## U2Ni2In in P4/mbm, +2.4% biaxial strain in the (001) plane, other dimensions held
PBEsol results
computed band gap: 0.0 eV